Hf$_{0.5}$Zr$_{0.5}$O$_{2}$:Mg (Pca2₁, 3.12% cation-site substitution, 1.56% of O sites vacant for charge balance), film orientation (001), biaxial strain -2%, one Zr$_{16}$Hf$_{15}$MgO$_{63}$ SQS, switching path: uniform, via tetragonal / HSE06 on r2SCAN+rVV10 geometries / theoretical band gap (at the transition state): 5.60 eV
R-stacked bilayer of trigonal prismatic WSe$_{2}$ with the top-layer anions directly above the bottom-layer metal atoms, out-of-plane pressure of 2 GPa, stacking labeled bottom to top, anions in uppercase / LDA (remark: not checked against measurements) / theoretical band gap: 1.12 eV
Ge-doped polar orthorhombic (Pca2_1) ZrO$_{2}$ with Ge on 6.25% of the cation sites and uncompensated vacancies on 3.12% of the O sites, unstressed, one Zr$_{30}$Ge$_{2}$O$_{62}$ SQS, uniform polarization inversion, SA-type oxygen displacement across the cation planes, Pbcm structure on the path / HSE06 on r2SCAN+rVV10 geometries / theoretical band gap (at the transition state): 3.69 eV
two-layer H-MoTe$_{2}$ slab with parallel orientation and AbA-BcB stacking order, out-of-plane pressure of 8 GPa, stacking labeled bottom to top, anions in uppercase / HSE06 on r2SCAN+rVV10 geometries (remark: not checked against measurements) / theoretical band gap: 0.55 eV
tetragonal P42/nmc Hf$_{0.5}$Zr$_{0.5}$O$_{2}$ co-doped with V on 6.25% of cation sites and N on 3.12% of anion sites, stress-free, Hf$_{15}$Zr$_{15}$V$_{2}$O$_{62}$N$_{2}$ SQS supercell, one configuration / r2SCAN (remark: not checked against measurements) / theoretical band gap (counting any defect levels): 2.91 eV
anatase TiO2 with 2 Sc for Ti and 1 Mo for Ti in 16 formula units, lowest arrangement found, stress-free, space group P-4m2 / DD-PBE0 on r2SCAN+rVV10 geometries (remark: not checked against measurements) / theoretical band gap: 3.54 eV
BaZrO$_{3}$ perovskite, pseudomorphic (111) layer, equibiaxial strain -2%, crystal symmetry P$\bar{1}$ / HSE06 on r2SCAN+rVV10 geometries (remark: not checked against measurements; its symmetry isn't settled) / theoretical band gap: 4.74 eV
Gd/Ti co-doped ZrO$_{2}$ (6.25/3.12 cat.%, antipolar o-phase, Pbca) with 1.56% of its O sites vacant for charge balance, stress-free, Zr$_{29}$Gd$_{2}$TiO$_{63}$ SQS supercell, one configuration / PBEsol (remark: not checked against measurements; 4f levels left out) / theoretical band gap (counting any defect levels): 3.24 eV